Calculated properties

compound & system & functional & remark & result \\
\hline
a free-standing (101) film of 7 cation layers cut from monoclinic (P21/c) Hf0.5Zr0.5O2 & Hf and Zr in alternate planes, bare & r2SCAN+rVV10 & not checked against measurements & ⟨M–O⟩ bond length of 2-coordinated surface O atoms 1.99 Å; mean QTAIM charge of surface O with 2 nearest-neighbour cations -1.26 e; ⟨M–O⟩ bond length of 3-coordinated surface O atoms 2.12 Å; mean QTAIM charge of surface O with 3 nearest-neighbour cations -1.32 e; ⟨M–O⟩ bond length of 4-coordinated surface O atoms 2.19 Å; mean QTAIM charge of surface O with 4 nearest-neighbour cations -1.36 e \\
unsupported 3-cation-layer ZrO2 (-101) slab cleaved from the monoclinic P21/c phase & uncovered surfaces & r2SCAN+rVV10 & not checked against measurements; the film left that phase as it relaxed, and what it became depends on the search & ⟨M–O⟩ bond length of 2-coordinated surface O atoms 2.00 Å; mean QTAIM charge of surface O with 2 nearest-neighbour cations -1.27 e; ⟨M–O⟩ bond length of 3-coordinated surface O atoms 2.12 Å; mean QTAIM charge of surface O with 3 nearest-neighbour cations -1.30 e \\